DFT results

O vacancy decorated with 2 F atoms in the interfacial region of orthorhombic Hf$_{0.5}$Zr$_{0.5}$O$_{2}$(100) on amorphous Al$_{2}$O$_{3}$, at a depth of 0.7 Å in amorphous Al$_{2}$O$_{3}$ from interface 1
functional: TASK
remark: one site in one model; shallow levels aren't counted
favored charge state at E$_{F}$ = E$_{V}$ of orthorhombic Hf$_{0.5}$Zr$_{0.5}$O$_{2}$: 2 e
preferred charge state with E$_{F}$ at the bottom of the conduction band of orthorhombic Hf$_{0.5}$Zr$_{0.5}$O$_{2}$: 0.00 e